First-principles data

amorphous Si50P26B24 oxide | r2SCAN+rVV10 (remark: a learned potential made the glass; the cells have voids) | Cahill-Pohl minimum thermal conductivity at 300 K: 0.98 W/(m K) | Cahill-Pohl minimum thermal conductivity at high temperature: 1.1 W/(m K) | longitudinal speed of sound: 5.36 km/s | transverse speed of sound: 3.08 km/s
amorphous Ta74Hf26 oxide | r2SCAN+rVV10 (remark: a learned potential made the glass) | Cahill-Pohl minimum thermal conductivity at 300 K: 0.79 W/(m K) | Cahill-Pohl minimum thermal conductivity at high temperature: 0.85 W/(m K) | longitudinal speed of sound: 4.12 km/s | transverse speed of sound: 2.27 km/s
glassy As15Te33Se26S26 | r2SCAN+rVV10 (remark: a learned potential made the glass; its conductivities tend to be high) | Cahill-Pohl minimum thermal conductivity at 300 K: 0.25 W/(m K) | Cahill-Pohl minimum thermal conductivity at high temperature: 0.26 W/(m K) | longitudinal speed of sound: 2.19 km/s | transverse speed of sound: 1.17 km/s
glassy (In2O3)0.835(SiO2)0.165 | r2SCAN+rVV10 (remark: a learned potential made the glass) | Cahill-Pohl minimum thermal conductivity at 300 K: 0.88 W/(m K) | Cahill-Pohl minimum thermal conductivity at high temperature: 0.98 W/(m K) | longitudinal speed of sound: 4.93 km/s | transverse speed of sound: 2.45 km/s
glassy Si0.68Ca0.32O0.517N0.775 | r2SCAN+rVV10 (remark: a learned potential made the glass) | Cahill-Pohl minimum thermal conductivity at 300 K: 1.3 W/(m K) | Cahill-Pohl minimum thermal conductivity at high temperature: 1.7 W/(m K) | longitudinal speed of sound: 7.60 km/s | transverse speed of sound: 4.23 km/s
glassy Ge23As18Te18Se41 | r2SCAN+rVV10 (remark: a learned potential made the glass; its conductivities tend to be high) | Cahill-Pohl minimum thermal conductivity at 300 K: 0.27 W/(m K) | Cahill-Pohl minimum thermal conductivity at high temperature: 0.27 W/(m K) | longitudinal speed of sound: 2.29 km/s | transverse speed of sound: 1.25 km/s
glassy As29Sb35S36 | r2SCAN+rVV10 (remark: a learned potential made the glass; its conductivities tend to be high) | Cahill-Pohl minimum thermal conductivity at 300 K: 0.34 W/(m K) | Cahill-Pohl minimum thermal conductivity at high temperature: 0.34 W/(m K) | longitudinal speed of sound: 2.66 km/s | transverse speed of sound: 1.47 km/s
glassy C60H40 (2.391 g/cc) | r2SCAN+rVV10 (remark: a learned potential made the glass; the glass is under strong stress) | Cahill-Pohl minimum thermal conductivity at 300 K: 2.1 W/(m K) | Cahill-Pohl minimum thermal conductivity at high temperature: 5.2 W/(m K) | longitudinal speed of sound: 13.2 km/s | transverse speed of sound: 7.57 km/s
glassy (In2O3)0.344(Ga2O3)0.219(ZnO)0.438 | r2SCAN+rVV10 (remark: a learned potential made the glass) | Cahill-Pohl minimum thermal conductivity at 300 K: 0.92 W/(m K) | Cahill-Pohl minimum thermal conductivity at high temperature: 1.0 W/(m K) | longitudinal speed of sound: 5.02 km/s | transverse speed of sound: 2.49 km/s
glassy Zr0.64Y0.36O1.324N0.331 | r2SCAN+rVV10 (remark: a learned potential made the glass) | Cahill-Pohl minimum thermal conductivity at 300 K: 1.0 W/(m K) | Cahill-Pohl minimum thermal conductivity at high temperature: 1.2 W/(m K) | longitudinal speed of sound: 5.97 km/s | transverse speed of sound: 3.10 km/s
glassy (Al2O3)0.639(SiO2)0.361 | r2SCAN+rVV10 (remark: a learned potential made the glass) | Cahill-Pohl minimum thermal conductivity at 300 K: 1.4 W/(m K) | Cahill-Pohl minimum thermal conductivity at high temperature: 1.7 W/(m K) | longitudinal speed of sound: 7.51 km/s | transverse speed of sound: 4.08 km/s
glassy (Ta2O5)0.397(TiO2)0.529(Bi2O3)0.074 | r2SCAN+rVV10 (remark: a learned potential made the glass) | Cahill-Pohl minimum thermal conductivity at 300 K: 0.82 W/(m K) | Cahill-Pohl minimum thermal conductivity at high temperature: 0.88 W/(m K) | longitudinal speed of sound: 4.13 km/s | transverse speed of sound: 2.32 km/s